r2SCAN run on a-InGaZnO4 at a low density of 4.75 g/cm³, Zn atom (bonded to 4 O; 3.75 Å from the defect) at interstitial H (charge -1; as H on metal; nearest metals Zn at 1.6 Å, In at 2.1 Å, Zn at 2.1 Å, Ga at 3.0 Å and In at 3.2 Å) (remark: such values missed their lab check; a learned potential made the glass; usually not the lowest form at this charge) finished: zinc-67 quadrupolar coupling C_Q = 26.1 MHz, asymmetry parameter of the nuclear quadrupole interaction = 0.78